First-principles data

Within r2SCAN, C substituting for O (C_O) in ordered Hf₀.₅Zr₀.₅O₂ (Pc, no. 7) (polar orthorhombic phase, Hf and Zr in alternate (001) planes, charge +2, at a 4-fold site of O, C1 symmetry, local vibrational mode: the 2nd highest of 2, an asymmetric O-C-Zr stretch) is found to have a fractional contribution of the defect's carbon atom to the kinetic energy of the mode of 0.76 and a modal KE fraction (O neighbour, 1.50 Å from defect C) of 0.15.

The reaction OH(surface) + HCl(g) → Cl(surface) + H2O(g) on GaN(0001), with OH on three in four of the top Ga atoms and H2O on the rest, after replacing 8.6 OH per nm² by Cl (1.05 nm² cell) was studied in rev-vdW-DF2//r2SCAN+rVV10 (remark: not checked against measurements; a rebuilt layer, which a real surface needn't reach; the polar slab has an unscreened field; the starting surface has a lower form), where its ΔEr averaged over coverage from 0 to this value equals -0.25 eV and its coverage-averaged reaction energy, 5.7 nm⁻² → this coverage equals 0.10 eV.

A Ga atom (neighbours O at 1.86, 1.92, 1.93 and 2.20 Å; H at 1.59 Å; nearest metal Zn at 2.94 Å; 1.59 Å from the defect) at interstitial H (charge -1; as H on metal; nearest metals Ga at 1.6 Å, Zn at 2.3 Å, Zn at 2.5 Å, In at 3.1 Å and Ga at 3.1 Å) in a-InGaZnO₄ cooled at a rate of 270 × 10¹² K/s was studied in LAK ΔSCF on r2SCAN geometries (remark: not checked against measurements; a learned potential made the glass; usually not the lowest form at this charge; without the cell's charged background, about 0.2 eV higher per unit of positive charge), where its EB(Ga 2p) − ⟨EB(Ga 2p, defect-free film)⟩ equals -0.31 eV.

Sb substituting for Si (Sb_Si) in 3C-SiC (F-43m, no. 216) (defect charge +1, concentration 1e20 cm⁻³, carrier-phonon scattering not included) was studied in r2SCAN + T-matrix and Boltzmann transport (remark: this method missed its lab check on dopants that give free carriers; the defect's scattering is probably a little low; may not be converged in the phonon mesh), where its phonon thermal conductivity at 300 K with mean free paths limited to 20 nm by boundary scattering equals 30.6 W/m·K, its phonon thermal conductivity at 300 K with mean free paths limited to 100 nm by boundary scattering equals 67.0 W/m·K and its phonon thermal conductivity at 300 K with mean free paths limited to 1000 nm by boundary scattering equals 106 W/m·K.

Within r2SCAN-D4//ωB97X-D3(BJ), the gas-phase ion-pair formation e⁻ + ZrMeF → ZrF⁺ + CH3⁻ + e⁻ (remark: not checked against measurements; a ground state's spin is unsure) is found to have a thermodynamic energy threshold E_thr at 0 K of 9.75 eV.

an isolated slab with 4 metal-atom layers built from bulk P21/c ZrO₂ in the (-101) orientation (without adsorbed species) was studied in r2SCAN+rVV10 (remark: not checked against measurements; the film left that phase as it relaxed, and what it became depends on the search), where its average bond length of 2-fold coordinated surface O equals 2.01 angstrom, its average Bader charge on surface O atoms bonded to 2 cations equals -1.30 e, its average bond length of 3-fold coordinated surface O equals 2.12 angstrom and its average Bader charge on surface O atoms bonded to 3 cations equals -1.30 e.

Pca2₁ Hf₀.₅Zr₀.₅O₂ with 6.25% Mn on cation sites, compensated by vacancies on 3.12% of O sites (cell relaxed to zero stress, single Hf₁₅Zr₁₅Mn₂O₆₂ SQS, all units switched together through Pbcm, oxygen penetrating the cation planes) was studied in PBEsol (remark: not checked against measurements), where its ferroelectric switching energy barrier equals 137.6 meV per formula unit, its reaction energy of polarization switching, E_final − E_initial, without dopant rearrangement equals 1.2 meV per formula unit and its spontaneous polarization Ps (half the switched charge along c) equals 64.5 μC/cm².

the W/o-Hf₀.₅Zr₀.₅O₂/W stack in short circuit ((001)-oriented Pca2_1 film, (110)-oriented metal) (8 cation monolayers of ordered alloy, misfit taken up by straining the bcc W, abrupt interfaces, no domain walls, 1/6 ML of O added at the top interface (ML = one per outermost cation), downward polarization referred to cubic fluorite) was studied in r2SCAN+rVV10 (remark: not checked against measurements), where its out-of-plane internal field E_int in the film (positive if parallel to the polarization) equals 1.6 MV/cm.

Within r2SCAN + Landauer transport, an N-terminated rock-salt TiN(111) barrier layer of 15 atomic planes between fcc Ir(111) leads (stacking sequence from the bottom, 16:13:16 surface-cell match, coherency strain at most 0.5%, relative azimuthal rotation of close-packed rows between neighbours 14° then 14°, twin relationship between the leads) (remark: this method missed its lab check on sharp joins of pure metals; an idealized interface; a lower structure may exist) is found to have a specific resistance (resistance × area) of 2.71 fΩ m², an average probability of electron reflection of 83.6 % and a Landauer–Büttiker conductance per unit area of 0.3085 ×10¹⁵ S/m².

the Sc adatom on Al-terminated L12 Al3Sc(210) (bulk-terminated, minimum-surface-energy termination) was studied in r2SCAN (remark: not checked against measurements; a lower path may exist; uses lower magnetic states in which it wasn't relaxed; this ideal face wouldn't be stable in equilibrium), where its hop-rate prefactor across [001] (Vineyard, harmonic approximation) equals 30 THz and its ν_imag at the saddle point (magnitude), across [001] equals 1.8 THz.

the gas-phase ion-pair formation e⁻ + MoCl4 → MoCl3⁺ + Cl⁻ + e⁻ was studied in ωB97M-V//ωB97X-D3(BJ) (remark: not checked against measurements), where its thermodynamic energy threshold E_thr at 0 K equals 8.82 eV.

the gas-phase dissociative electron attachment e⁻ + YHCl2 → YCl2 + H⁻ was studied in r2SCAN-D4//ωB97X-D3(BJ) (remark: not checked against measurements), where its thermodynamic energy threshold E_thr at 0 K equals 2.25 eV.